Computed values

KLiWO₄ (space group P6₃); r2SCAN; magnetization M 0.0 Bohr magnetons per atom
Si₇AsH₇ (space group Pm); r2SCAN+rVV10; magnetization M 0.0 Bohr magnetons per atom